Calculated properties

compound & space group & functional & remark & m$_e$* [m_0] \\
\hline
Sr3PbSb2O & I4mm & DFT-PBEsol & doubtful & 0.51 \\